Calculated properties

Crystal, Space group, System, Method, Result
Ac2FeAlO6 (actinium iron aluminum oxide), No. 127, -, r2SCAN+U, heat of formation -3.26 eV per atom
intermetallic K2Pt2In, No. 127, -, r2SCAN, volume per atom 25.6 A^3/atom
CrWO4, Immm, -, r2SCAN, density 7.92 g/cm3; energy of cohesion 6.14 eV per atom
BaMnSi (barium manganese silicide), No. 129, (001) surface plane, r2SCAN, work function 1.88 eV
WTeSe, Cm, -, r2SCAN+rVV10, magnetic moment per atom 0.00 μB per atom
CeIr2B2 (cerium iridium boride), No. 70, temperature: 1200, PET-OMat, mean linear thermal expansion coefficient from 300 to 1200 K by molecular dynamics with a universal interatomic potential 8.1 ×10⁻⁶ K⁻¹; thermal expansion anisotropy (max − min over the cell axes) from 300 K to 1200 K in MD with a universal interatomic potential 15.9 ×10⁻⁶ K⁻¹
ScW7, Im-3m, -, r2SCAN, calculated E_gap 0.00 eV
TlBiO2I, No. 123, -, r2SCAN+rVV10, volume per atom 21.5 A^3/atom
intermetallic HfIrSn, No. 216, -, r2SCAN, magnetic moment per atom 0.00 μB per atom
K2Cd(N3)4, C222, -, r2SCAN, "calculated smallest direct band-gap energy E_g,dir 3.67 eV"
Sr2NiCoO6, C2/m, -, r2SCAN, "maximum local magnetic moment 1.36 μ_B; μ_0M_s 0.00 T; lowest energy among non-FM spin configurations, referenced to FM -18 meV per magnetic atom"
copper dichromate (CuCr2O7), No. 15, -, PBE, "maximum local magnetic moment 0.54 μ_B; μ_0M_s 0.00 T; lowest energy among non-FM spin configurations, referenced to FM -1 meV per magnetic atom"